Calculated properties

| compound | functional | theoretical band gap [eV] | lab value |
|---|---|---|---|
| 2H-CuGaO2 | r2SCANh | 1.91 | CuGaO2 (delafossite): optical gap 3.6 eV (direct absorption edge) |